DFT results

Cu diffusion along the Σ7 (321)[-111] symmetric tilt grain boundary in fcc Rh by DFT-PBEsol (remark: the same calculation in r2SCAN missed its lab check) => E(substitutional Cu) − E(most stable Cu state there) 0.00 eV, energy difference between the substitutional Cu–vacancy pair on Rh sites and the most stable state of Cu there 1.06 eV, relative stability of the Cu interstitial/interstitialcy (energy above the lowest-energy Cu state there) 0.93 eV